amorphous In-Ga-Zn oxide (In:Ga:Zn = 4:1:1), In atom (neighbours O at 2.04, 2.04, 2.07, 2.33 and 2.48 Å; nearest metal In at 3.25 Å; 2.59 Å from the defect) at an O vacancy (charge +2; the missing O was bonded to 4 In; nearest metals In at 2.0 Å, In at 2.6 Å, In at 2.6 Å, In at 2.7 Å and In at 3.6 Å) by DFT (r2SCAN) (remark: such values missed their lab check, which had only other elements; a learned potential made the glass; includes a lasting rearrangement of the glass) -> ¹¹⁵In nuclear quadrupole coupling constant (C_Q) 318 MHz, quadrupolar asymmetry 0.61